First-principles data

[HSE] Gd,Sc-codoped polar orthorhombic (Pca2_1) Hf0.5Zr0.5O2 with Gd on 6.25% and Sc on 6.25% of the cation sites and compensating vacancies on 3.12% of the O sites, no applied stress, random alloy modelled by one Hf14Zr14Gd2Sc2O62 SQS, single-domain, axis convention: 1 the longest axis, 3 parallel to P on the fluorite-referenced branch (remark: not checked against measurements; the polar phase is strongly distorted): piezoelectric tensor component d31 = 1.5 pm/V, piezoelectric tensor component d32 = -1.7 pm/V, piezoelectric tensor component d15 = 3.8 pm/V, piezoelectric tensor component d24 = 11.6 pm/V
[ωB97X-D3(BJ)] gaseous NH2Cl⁻, doublet, in loosely held pieces, anion of: chloroamine: spin population (Hirshfeld) of the chlorine atom = 0.00
[ωB97M-V without VV10//ωB97X-D3(BJ)] gaseous V(OH)3, name: trihydroxovanadium (remark: not checked against measurements): mean static electronic polarizability volume α′ = 7.06 Å^3
[r²SCAN+rVV10] WCl5/(2×1)-O/Mo(110) with half a monolayer of threefold-site O, associative (non-dissociative) adsorption at 0.89 nm⁻² (remark: partly dissociated, with a bond stretched by over 18%; at best metastable, as a reacted form is lower in r2SCAN+rVV10): adsorbate charge state from Bader charge analysis (net charge, electron gain negative) = -0.48 e, adsorbate-induced work function change = 0.51 eV, absolute Hirshfeld spin moment of the adsorbate = 1.68 μ_B